| crystal | system | functional | remark | nonlocal dispersion term of the adsorption energy [eV] |
|---|---|---|---|---|
| Me2NSiH3 on a clean Ti(0001) surface | coverage 0.84 per nm², reacted: split into SiC2H6N (on Ti) and 3 × H (on Ti), 3 Si-H bonds opened | r2SCAN+rVV10 | the slab's magnetism is unchecked; the slab's magnetism is probably much exaggerated | -0.37 |
| GeH4 adsorption complex on clean Rh(111) | coverage 1.01 per nm², reacted: split into GeH (on Rh) and 3 × H (on Rh), 3 Ge-H bonds opened | r2SCAN+rVV10 | - | -0.37 |